Computed values

| formula | symmetry | system | method | remark | net magnetization [μB/atom] |
|---|---|---|---|---|---|
| TbSeO3Cl | Pnma | (010) surface, 3.5 Å film | PBEsol | - | 1.00 |
| VCo | No. 221 | - | PBEsol | - | 0.92 |
| TaV3Te8 | R-3m | sheet, 1 layer | rev-vdW-DF2 | - | 0.28 |
| Ca2CrNbO6 | No. 14 | (010) slab, film thickness 11.0 Å | r2SCAN+rVV10 | not the ground state | 0.30 |
| Mg3Y2Co2 | No. 65 | (100) slab, film thickness 3.7 Å | r²SCAN | - | 0.32 |
| Fe2PtPdNi2 | P4/mmm | (110) surface, 5.6 Å film | HISS | - | 1.52 |
| Mn2SnS6 | C2/m | sheet, 2 layers | LDA | - | 0.67 |
| Pt5NiCu6 | Immm | (001) surface, 5.7 Å film | PBEsol+SOC | - | 0.07 |
| SrCuCo2F8 | No. 65 | (100) slab, film thickness 10.2 Å | HSE06 | - | 0.58 |
| Cu2Al5 | - | thin (101)-oriented layer, about 8 Å thick, with cobalt in place of the outermost copper | HSE06 | - | 0.14 |
| Ba2PtNi | R3m | (11-20) surface, 4.3 Å film | LDA | doubtful: the smearing may have much effect on the result | 0.00 |
| MnCo4Pd | No. 10 | - | HSE06 | - | 2.02 |
| AgP2VS6 | No. 13 | 2D sheet, 2-layer-thick film | rVV10 | not the ground state | 0.20 |
| CuSO4 | No. 11 | - | r2SCAN+D3(BJ) | not the ground state | 0.17 |
| FePtNi2 | Pm | - | r²SCAN | - | 1.25 |
| TiNbVSn | No. 216 | (110) slab, film thickness 9.1 Å | r²SCAN | doubtful | 0.06 |
| SrCoSeO6 | No. 149 | (11-20) slab, film thickness 7.3 Å | HISS | - | 0.26 |
| Ba2FeSe | No. 11 | - | PBEsol | - | 0.55 |
| UPt2Sn | P63/mmc | - | LDA | - | 0.30 |
| Rh2CoRu5Ni4 | No. 8 | - | SOGGA | - | 0.21 |
| LaCo2AsN | No. 63 | (100) slab, film thickness 7.5 Å | WC | - | 0.13 |
| CoSi | No. 62 | (100) slab, film thickness 7.9 Å | r²SCAN | - | 0.47 |
| Cs2OsCl5Br | No. 107 | (100) slab, film thickness 3.6 Å | PBEsol | - | 0.22 |
| Cr2Rh5 | No. 15 | (001) slab, film thickness 6.7 Å | r²SCAN | doubtful | 0.46 |